DFT results

| Compound | System | Theory | Remark | Result |
|---|---|---|---|---|
| amorphous InGaZnO4 of low density (4.75 g/cm³) | O atom (bonded to 2 In and 1 Ga; to 3 In and 1 Ga without the defect; 2.63 Å from the defect) at an O vacancy holding two H (charge 0; as two H on metals; the missing O was bonded to 2 In, 1 Ga and 1 Zn; nearest metals In at 2.0 Å, Ga at 2.3 Å, In at 2.5 Å, Zn at 2.5 Å and Zn at 3.4 Å) | r2SCAN meta-GGA | such values missed their lab check; a learned potential made the glass | quadrupole coupling C_Q of ¹⁷O 5.30 MHz; field-gradient asymmetry η 0.39 |
| amorphous multicomponent oxide with In, Ga and Zn cations in a mole ratio of 3:1:1 | O atom (bonded to 2 In, 1 Ga and 1 Zn at 1.98 to 2.27 Å), sample 2, generated by quenching, no defect introduced | r2SCAN with semicore states | such values missed their lab check; a learned potential made the glass | quadrupole coupling C_Q of ¹⁷O 1.93 MHz |